A surface Al atom (bonded to 6 Ni and 4 Al, and to I of the adsorbate; 0.1 Å above the adsorbate-free surface's top heavy atom; one of 2 alike) beside intact adsorbed TiI4 on clean (110)-oriented NiAl surface (coverage 1.08 per nm²) was studied in r2SCAN+rVV10 (remark: at best metastable, as a reacted form is lower), where its shortest bond length Al-Ni equals 2.47 Å, its longest bond length Al-Ni equals 2.58 Å, its shortest bond length Al-Al equals 2.83 Å, its longest bond length Al-Al equals 2.98 Å and its bond length Al-I (to the adsorbate) equals 2.95 Å.